HSE06 run on ScTiNi4Al2 (P4/mmm, no. 123) finished: bulk modulus = 156 GPa